formula & space group & method & net magnetic moment μ [μ_B/atom] \\
\hline
BeY$_{2}$Si$_{2}$ & P4/mbm, No. 127 & DFT-r2SCAN & 0.00 \\
SnSi5 & P-1 & DFT-r2SCAN & 0.00 \\
calcium ferrate(IV) & R$\bar{3}$c, No. 167 & r2SCAN+U & 0.80 \\
FeCuYBaO$_{5}$ & P4mm, No. 99 & r2SCAN+U & 0.00 \\
CaCu2O2 & I41/amd & r2SCANh & 0.00 \\
Ge2SiO6 & P42/mnm & DFT-r2SCAN & 0.00 \\
Mn4N3 & P21 & DFT-r2SCAN & 0.00 \\
AgC$_{2}$Sb & C2/m, No. 12 & r2SCAN+rVV10 & 0.00 \\
Fe2RhPd & I4/mmm & DFT-r2SCAN & 0.00 \\
Ti$_{2}$YO$_{5}$ & Pmn2$_{1}$, No. 31 & r2SCAN+U & 0.00 \\
PtNiS$_{2}$ & P4$_{1}$, No. 76 & r2SCAN+rVV10 & 0.00 \\
Heusler AlVNi$_{2}$ & - & DFT-r2SCAN & 0.00 \\
HfAuBiTe$_{4}$ & P2/m, No. 10 & r2SCAN+rVV10 & 0.00 \\
Ti2Pt3Ag & Pma2 & DFT-r2SCAN & 0.00 \\
Zn$_{2}$IrSb & R$\bar{3}$m, No. 166 & r2SCAN+rVV10 & 0.00 \\
CrYLaO$_{6}$ & Pc, No. 7 & DFT-r2SCAN & 0.00 \\
BiCuO3 & R3c & DFT-r2SCAN & 0.00 \\
Pt2WO5 & Pmma & DFT-r2SCAN & 0.00 \\
galena (lead sulfide) & - & r2SCAN+rVV10 & 0.00 \\
Fe$_{4}$MgLi$_{3}$As$_{4}$ & Pmm2, No. 25 & DFT-r2SCAN & 0.00 \\
Mn$_{7}$Ni$_{2}$Mg$_{11}$Ge$_{10}$O$_{40}$ & R$\bar{3}$m, No. 166 & r2SCAN+U & 0.00 \\
ZrZn$_{2}$GeN$_{4}$ & Pmn2$_{1}$, No. 31 & DFT-r2SCAN & 0.00 \\
chalcopyrite zinc silicon phosphide & - & LAK & 0.00 \\
CrZrMg$_{2}$ & C2/m, No. 12 & DFT-r2SCAN & 0.56 \\
ScTh$_{2}$CPO$_{2}$ & R3m, No. 160 & DFT-r2SCAN & 0.00 \\
WIn$_{2}$N$_{2}$ & P$\bar{3}$m1, No. 164 & DFT-r2SCAN & 0.00 \\
Mn$_{5}$Nb$_{2}$Ti$_{3}$ & Cm, No. 8 & DFT-r2SCAN & 0.19 \\
Cr3O5 & C2/c & r2SCAN+U & 1.00 \\
W$_{4}$BaO$_{12}$ & Im$\bar{3}$m, No. 229 & DFT-r2SCAN & 0.00 \\
ZrCu$_{2}$O$_{4}$ & I4$_{1}$/a, No. 88 & DFT-HSE06 & 0.29 \\
YNiSn & Pnma & DFT-r2SCAN & 0.00 \\
ScAlSe3 & Cmc21, No. 36 & r2SCAN+rVV10 & 0.00 \\